First-principles data

| Compound | Symmetry | System | Method | Remark | Result |
|---|---|---|---|---|---|
| a-InGaZnO4 obtained at a quenching rate of 270 K ps⁻¹ | - | hydroxyl's O at interstitial H (charge +1) | r2SCAN with a full core hole | such values missed their lab check; a learned potential made the glass; some sites include a lasting rearrangement of the glass | ΔE_onset (O K-edge XAS, same atom with defect minus without, max over 36 sites) 2.63 eV; 1σ dispersion of the change in onset position of the oxygen K absorption edge over 36 sites 0.42 eV; O K-edge onset shift relative to the same atom without the defect, averaged over the 7 sites bonded to 2 In and 1 Zn 1.86 eV; O K-edge onset shift relative to the same atom without the defect, averaged over the 4 sites bonded to 1 In and 1 Ga 2.06 eV; mean O K-edge threshold shift with respect to the defect-free structure at the same site, 6 sites bonded to 1 In, 1 Ga and 1 Zn 1.87 eV; O K-edge onset shift relative to the same atom without the defect, averaged over the 6 sites bonded to 1 In and 2 Zn 1.78 eV |
| Al7BN8 | Cm, monoclinic | palladium at an interstitial site, ordered alloy | DD-RSH-CAM | a lower state may be missing; this method missed its lab check on levels | luminescence band width at 300 K for capture of an electron by the defect with charge +1 0.67 eV |
| α-cristobalite SiO2(101) with 4.9 NH2 per nm² | - | etch step (*O)3Si(OH) + H2O(g) + H2O(g) → (*O)2Si(OH)2 + *OH + H2O(g) (H2O breaking the Si-O back bond, with a second H2O as the proton's relay), 1.63 nm² cell | HSE06-D3(BJ)//r2SCAN+rVV10 | not checked against measurements; the surface is metastable, as it has a lower form | combined adsorption energy E_ads of both molecules in the pre-reaction complex (negative if favourable) -1.16 eV; ΔE_rxn with reactants and products at infinite separation 0.54 eV; ΔE_rxn (separated reactants → separated products, best site found) -0.02 eV; reaction energy before product desorption (relative to isolated reactants) 0.21 eV |
| SiO2 on (111) silicon | - | Si atom (bonded to 4 Si at 2.36 to 2.42 Å; 2.4 Å from the defect's centre; 1.5 Å into the Si from the interface) at a Si vacancy (charge -1; spin moment 1 μB; 0.9 Å into the Si from the interface) in a stack | DFT-HSE06 | one small model of the interface; the carrier is trapped on other atoms nearby | ground-state intrinsic atomic orbital (IAO) charge on the silicon atom -0.19 e |
| amorphous In-Ga-Zn oxide (In:Ga:Zn = 3:1:1) | - | O atom (neighbours Ga at 1.87 Å (which has 4 O), In at 2.09 Å (5 O), In at 2.16 Å (5 O)), defect-free, quenched sample 6, 1 eV broadening, energy scale calibrated to ZnO's measured peak | r2SCAN with half a core hole | such values missed their lab check; a learned potential made the glass | rising-edge energy at 0.25 Mb in the O K-edge absorption spectrum 531.74 eV; E_centroid (O K-edge XAS, 528–548 eV) 538.79 eV; oxygen K-edge absorption peak energy (1st of 4 peaks) 533.7 eV; energy of the 2nd of 4 peaks in the O K-edge XANES 536.2 eV; O K-edge XANES peak position (peak 3 of 4) 541.9 eV; O K-edge NEXAFS peak position (4th of 4) 545.0 eV |
| clean amorphous HfO2 after addition of HBr at 5.0 nm⁻² | - | recoil ejection of H2O from the surface, H2O launched as a whole with 4.162 eV along the outward normal, its O having 1 bond to surface Hf and lying 3.60 Å below the outermost atom, 1.19 nm² surface cell, T = 0 K, single trajectory | r2SCAN molecular dynamics | may be off, as the trajectory didn't conserve energy well; a learned potential made the glass | maximum retarding force on the recoiling H2O fragment 2.89 eV/Å; outward z-displacement of H2O at the point of maximum force 1.05 angstrom; H2O exit angle relative to the normal as it clears the surface 35 degrees; in-plane translational energy of H2O on leaving the surface 0.13 eV; rotational and vibrational kinetic energy of H2O on leaving the surface 0.10 eV; Ek(slab) when the H2O gets clear of the surface 1.12 eV |
| amorphous oxide with a metal composition of In:Ga:Zn = 2:1:3 | - | O atom (bonded to 2 In and 1 Zn; 2.92 Å from the defect) at interstitial H (charge -1; as a hydroxyl; nearest metals Zn at 2.6 Å, Zn at 2.6 Å, In at 2.6 Å, In at 2.8 Å and In at 2.8 Å) | DFT-r2SCAN | such values missed their lab check; a learned potential made the glass; it may ionize in a larger cell; metals trap two of the electrons, and in HSE06 such forms are almost never as stable as charge +1; includes a lasting rearrangement of the glass | nuclear quadrupole coupling constant C_Q of ¹⁷O 5.03 MHz; quadrupolar asymmetry parameter ηQ 0.29 |
| (CH3)2NNH2 adsorbed on Ir(111) precovered with 3.1 acac per nm² | - | 1.61 nm² cell, acac: acetylacetonate | optB88-vdW//rev-vdW-DF2 | the same calculation in rev-vdW-DF2 missed its lab check on clean surfaces; the layer has a lower arrangement that the search missed; the search may have missed a lower arrangement of the layer | E_ads (negative if bound) -0.56 eV |